Calculated properties

compound; space group; case; method; avg. NN distance r_NN [Å]; height difference between the highest and lowest nuclei in the film [Å]; shortest interatomic distance [Å]
TiAl3-type NbGa3(100) surface; -; 7.7 Å film; PBE; 2.693; 6.088; 2.637
In2NP(11-20) surface; #156; 5.7 Å film; PBEsol; 2.206; 4.668; 2.061
Mg5S4Te(11-20) surface; #166; 7.5 Å film; PBEsol; 2.484; 6.973; 2.419
LaB6; Pm-3m; (110) surface, 5.9 Å film; PBE; 1.877; 4.659; 1.655